Computed values

At the DFT (LDA) level, a neutral vacant hydrogen site (VH) in trigonal Cu₂PtC₆N₈H₆ (P-3m1, #164) (69-atom supercell) shows a calculated widest gap in the density of states around EF of 2.053 eV and a calculated energy gap between occupied and unoccupied states of 0.336 eV.
At the DFT-PBEsol level, Ti substituting for Sc (site 2 of 2) in Sc3ZrPd12 (P4/mmm) (1 in 6) shows an electronic density of states near the Fermi level (within about 0.4 eV) of 0.539 states/eV per atom.
According to DFT (r2SCAN), the (001) facet of monoclinic ScTaO₄ (P2₁, #4) (15.4-Å-thick slab) has an electron affinity χ of 0.95 eV.
According to SG4, orthorhombic AgNbSe₃ (Cmcm, #63) has a calculated energy gap of 0.00 eV.
According to TPSSh, vanadium substituting for germanium (6-fold site) in orthorhombic CaGe₂O₅ (Pbam, #55) (1 out of 8) has a calculated energy gap between occupied and unoccupied states of 2.417 eV, a total magnetization of the cell of 1 Bohr magnetons and a largest on-site spin moment of 0.960 Bohr magnetons.
At the PET-OMat-S+D3(BJ) (machine-learned potential) level, antimony substituting for silicon (SbSi) in langasite-type Ba₃Ga₃Si₂NbO₁₄ (1 out of 4) shows a substitution energy E_sub of 6.22 eV.
According to N12, Y3Sb2Se (P-3m1) has an electronic density of states near the Fermi level (within about 0.2 eV) of 0.334 states/eV per atom.
At the DFT (r2SCAN) level, aluminum substituting for cadmium (AlCd) in orthorhombic RbCdZrF₇ (Cmcm, #63) (1 out of 4) shows a calculated widest gap in the density of states around EF of 5.298 eV and a calculated energy gap between occupied and unoccupied states of 0.000 eV.
At the DFT-PBEsol level, zirconium substituting for scandium (ZrSc) (site 2 of 2) in rhombohedral Sc₂Ga₂AlN₅ (R3m, #160) (1 out of 8) shows a substitution energy E_sub of 1.07 eV.
According to DFT (LDA), rhombohedral Ca₄Ag₃Ge (R-3m, #166) has an electronic density of states near the Fermi level (within about 0.4 eV) of 0.445 states/eV per atom.
At the DFT (r2SCAN) level, neutral interstitial zinc (Znᵢ) in rhombohedral Hg₂Zn₃S₃Se₂ (R3m, #160) (40-atom supercell) shows a total magnetization of the cell of 0.000 Bohr magnetons and a largest on-site spin moment of 0.000 Bohr magnetons.
According to DFT (r2SCAN), a neutral vacant zinc site (VZn) in a sheet of YZnPS (32-atom host supercell, chemical potentials taken from the elemental phases) has a ΔEf of 2.34 eV.